Calculated properties

formula & case & functional & remark & adsorption energy (negative if bound) [eV] \\
\hline
EtOH adsorbed on AlN(10-10), with one OH on each top Al and one H on each top N & 1.08 intact molecules per nm² & r²SCAN+rVV10 & not checked against measurements; the surface is metastable, as it has a lower form & -0.74 \\